Calculations on KPt2S3 in R-3m with PBE yield an E_form of -0.7 eV/atom.

With rev-vdW-DF2, we obtain for BaBi2O6 in P-31m an E_form of -1.5 eV/atom.